compound; case; functional; remark; result
Ru(cyclo[CH2CHCHCHCHCH])(C6H6) adsorbed on Al/Ru-terminated RuAl(110); -; rev-vdW-DF2; an adsorbate's ring lies on the surface, and has nearly left its metal; "net atoms-in-molecules (AIM) charge of the adsorbate -1.68 e; adsorption-induced work function change at a coverage of one adsorbate per 1.77 nm² -0.86 eV; largest harmonic frequency of the adsorbed species 3086 cm-1"
HI_ad on the NiAl(110) facet terminated by both Al and Ni and already bearing I adatoms at an areal density of 7.5 nm⁻²; cell cross-section 0.94 nm^2; rev-vdW-DF2; -; "net atoms-in-molecules (AIM) charge of the adsorbate -0.06 e; Δφ on adsorption 0.31 eV; largest harmonic frequency of the adsorbed species 1839 cm-1"
CH3O on the (211) surface of rhodium precovered with 9.4 CO species per nm²; cell cross-section 1.07 nm^2; rev-vdW-DF2; -; "net atoms-in-molecules (AIM) charge of the adsorbate -0.28 e; Δφ on adsorption -0.33 eV; largest harmonic frequency of the adsorbed species 3039 cm-1"
HCO adsorbed on Mo(321) precovered with 10.8 F per nm²; 1.11 nm² cell; rev-vdW-DF2; the layer rearranges into a higher form than its reference, and a lower one may exist; "net atoms-in-molecules (AIM) charge of the adsorbate -1.00 e; Δφ on adsorption 0.30 eV; largest harmonic frequency of the adsorbed species 2906 cm-1"
EtOH adsorbed on α-cristobalite SiO2(101) with 4.9 Si-H per nm²; molecular adsorption, coverage 0.61 nm⁻²; r²SCAN+rVV10; -; "net QTAIM charge of the adsorbate -0.01 e; change in vacuum level on adsorption -0.06 eV"
TaI5 adsorbed on the N(CH3)2-precovered Si-terminated TaSi2(10-12) surface (3.9 N(CH3)2/nm²); cell cross-section 1.53 nm^2; rev-vdW-DF2; "an adsorbed state may be short-lived; it may split as it lands"; "net atoms-in-molecules (AIM) charge of the adsorbate -0.34 e; Δφ on adsorption 1.15 eV; largest harmonic frequency of the adsorbed species 207 cm-1"
atomic H adsorbed on Si-terminated Mo3Si(110) precovered with 14.8 O per nm²; 1.35 nm² cell; rev-vdW-DF2; "the surface itself rearranges; the layer rearranges into a higher form than its reference, and a lower one may exist; the layer has a lower arrangement that the search missed"; "net atoms-in-molecules (AIM) charge of the adsorbate -0.62 e; Δφ on adsorption -0.34 eV; largest harmonic frequency of the adsorbed species 2239 cm-1"
incoming C atom adsorbed on Ir(111) with 9.7 O per nm² already on the surface; cell cross-section 1.03 nm^2; rev-vdW-DF2; "the layer rearranges into a higher form than its reference, and a lower one may exist; the search may have missed a lower arrangement of the layer"; "net atoms-in-molecules (AIM) charge of the adsorbate -0.38 e; Δφ on adsorption 0.06 eV; largest harmonic frequency of the adsorbed species 618 cm-1"
N2O adsorbed on Ru(0001) precovered with 0.6 cymene per nm²; 1.59 nm² cell, cymene: p-cymene; rev-vdW-DF2; -; "net atoms-in-molecules (AIM) charge of the adsorbate -1.24 e; Δφ on adsorption 0.15 eV; largest harmonic frequency of the adsorbed species 845 cm-1"
Ni(CH2CHCH2)Cp adsorbed on Ni/Si-terminated NiSi(111) precovered with 1.9 (Cp) per nm²; cell cross-section 1.54 nm^2; rev-vdW-DF2; -; "net atoms-in-molecules (AIM) charge of the adsorbate -0.73 e; Δφ on adsorption -0.15 eV; largest harmonic frequency of the adsorbed species 3155 cm-1"
CH3C(CH)CH2 on Al/Cu-terminated η2-CuAl(001) (axis setting b < c < a); -; rev-vdW-DF2; -; "net atoms-in-molecules (AIM) charge of the adsorbate -1.46 e; adsorption-induced work function change at a coverage of one adsorbate per 1.23 nm² -0.20 eV; largest harmonic frequency of the adsorbed species 3020 cm-1"